First-principles data

crystal  case  functional  remark  result
amorphous Si3N4 with 4.3 NH2 and 4.3 NH per nm²  reaction Mo(CO)6 → MoC6O6(NH2)* (in which the surface's Si-N bond parts, with what it took from the surface in brackets) at a full inhibitor layer of methanesulfonic acid (bound by MeSO3H + NH2* → CH3SO3* + NH3; 3.4 per nm²), less one molecule per cell,, 1.16 nm² cell  rev-vdW-DF2//r²SCAN+rVV10  not checked against measurements; its edge-sharing tetrahedra may be unusually reactive; one patch of a glass that a learned potential made; the slab has a lower form  transition-state energy relative to the separated reactants 1.54 eV; ΔE‡ (from the adsorbed state) 2.12 eV; transition-state energy difference between the inhibited and uninhibited surfaces (inhibited − uninhibited, each at its best site) 0.50 eV; reaction energy from the separated reactants to the adsorbed products 0.51 eV
clean (110) surface of tungsten  reaction [C3H8N]* + Hf(NMe2)4 → NMe2* + [C3H8N]Hf(NMe2)3* (Hf(NMe2)4 = tetrakis(dimethylamido)hafnium) at a full inhibitor layer of trimethylamine (bound by NMe3 → C3H8N* + ½ H2; 3.4 per nm²), 1.48 nm² cell  optB88-vdW//r²SCAN+rVV10  not checked against measurements; a structure isn't fully relaxed; from a constrained structure, not a true saddle  transition-state energy relative to the separated reactants 1.75 eV; ΔE‡ (from the adsorbed state) 2.61 eV
bare Ru(0001)  reaction Hf(NMe2)4 → C8H23HfN4* + H* (by C-H scission; Hf(NMe2)4 = tetrakis(dimethylamido)hafnium) at a full inhibitor layer of HCOOH (bound by HCOOH → CHO2* + ½ H2; 7.6 per nm²), 1.57 nm² cell  rev-vdW-DF2//r²SCAN+rVV10  not checked against measurements; the inhibitors move aside, over an unknown barrier  transition-state energy relative to the separated reactants 0.38 eV; ΔE‡ (from the adsorbed state) 1.18 eV; transition-state energy difference between the inhibited and uninhibited surfaces (inhibited − uninhibited, each at its best site) 3.22 eV; reaction energy from the separated reactants to the adsorbed products -0.46 eV
clean (110) surface of molybdenum  reaction Mo(PhEt)2 → C16H19Mo* + H* (by C-H scission; Mo(PhEt)2 = bis(ethylbenzene)molybdenum) at a full inhibitor layer of butanethiol (bound by BuSH → C4H9S* + ½ H2; 5.9 per nm²), 1.54 nm² cell  rev-vdW-DF2//r²SCAN+rVV10  not checked against measurements; a structure isn't fully relaxed; from a constrained structure, not a true saddle; the inhibitors move aside, over an unknown barrier  transition-state energy relative to the separated reactants 4.42 eV; transition-state energy difference between the inhibited and uninhibited surfaces (inhibited − uninhibited, each at its best site) 7.50 eV
amorphous Si4O5N2 network  reaction Si-O + HF → Si-F + H-O of one molecule with one Si-O bond, at one 1.62 Å bond picked as typical, with the attacked Si bonded to 4 O, and the leaving O to 2 Si at an angle of 131° to the bond  rev-vdW-DF2 on r²SCAN+rVV10 geometries  barely checked against measurements; a learned potential made the glass; probably about 0.2 eV too low, to judge by coupled cluster on molecules  transition-state energy relative to the gas-phase molecule and pristine glass 0.97 eV; E_act with respect to the molecule's most favorable state next to the bond 1.42 eV
hydroxylated monoclinic ZrO2(-111), with 4.5 bridging OH per nm²  reaction O-H* + Zr(NMe2)4 → O-Zr(NMe2)3* + HNMe2 (Zr(NMe2)4 = tetrakis(dimethylamido)zirconium) at a full inhibitor layer of bis(dimethylamino)dimethylsilane (bound by SiMe2(NMe2)2 + H* → SiC4H12N* + C2H7N; 2.3 per nm²), less one molecule per cell,, 1.33 nm² cell  rev-vdW-DF2//r²SCAN+rVV10  not checked against measurements  transition-state energy relative to the separated reactants -1.09 eV; ΔE‡ (from the adsorbed state) 0.48 eV; transition-state energy difference between the inhibited and uninhibited surfaces (inhibited − uninhibited, each at its best site) 0.92 eV; reaction energy from the separated reactants to the adsorbed products -1.66 eV; overall energy change of reaction from isolated reactants to isolated products -2.09 eV
amorphous SiO2 with 4.1 OH per nm²  reaction O-H* + WF6 → O-WF5* + HF at a full inhibitor layer of (dimethylamino)trimethylsilane (bound by SiMe3(NMe2) + H* → SiC3H9* + C2H7N; 2.8 per nm²), 1.45 nm² cell  optB88-vdW//r²SCAN+rVV10  not checked against measurements; one patch of a glass that a learned potential made; the slab has a lower form  transition-state energy relative to the separated reactants 1.48 eV; ΔE‡ (from the adsorbed state) 1.91 eV; transition-state energy difference between the inhibited and uninhibited surfaces (inhibited − uninhibited, each at its best site) 1.37 eV; reaction energy from the separated reactants to the adsorbed products 0.42 eV; overall energy change of reaction from isolated reactants to isolated products 0.87 eV
hydroxyl-terminated α-Al2O3(0001), 15.3 bridging OH per nm²  reaction O-AlMe2* + O3 → O-AlMe(CH2-OOOH)* (oxidant's insertion; following O-H* + AlMe3 → O-AlMe2* + CH4; the grafted Al is bonded to one O and one OH of the surface), 1.37 nm² cell  RPBE//r²SCAN+rVV10  not checked against measurements; a higher saddle may lie on the way; one determinant describes ozone poorly  transition-state energy relative to the separated reactants 0.62 eV
a-HfO2 slab with 6.7 surface OH per nm²  reaction [C2H5O]* + Hf(OtBu)4 → OtBu* + [C2H5O]Hf(OtBu)3 (Hf(OtBu)4 = tetrakis(tert-butoxo)hafnium) at a full inhibitor layer of ethanol (bound by EtOH + OH* → C2H5O* + H2O; 5.9 per nm²), 1.19 nm² cell  rev-vdW-DF2//r²SCAN+rVV10  not checked against measurements; from a constrained structure, not a true saddle; one patch of a glass that a learned potential made; the constraint may raise the top  transition-state energy relative to the separated reactants 2.18 eV
amorphous phosphosilicate with a 1:8 phosphorus-to-silicon atom ratio (represented by Si32P4O74)  reaction Si-O + NH3 → Si-NH2 + H-O of one molecule with one Si-O bond, lowest found in a search over such bonds  PBE0-D3(BJ) on r²SCAN+rVV10 geometries  barely checked against measurements; the glass is a bond-switching model; probably about 0.2 eV too low, to judge by coupled cluster on molecules; a higher saddle may lie on the way  transition-state energy relative to the gas-phase molecule and pristine glass 0.35 eV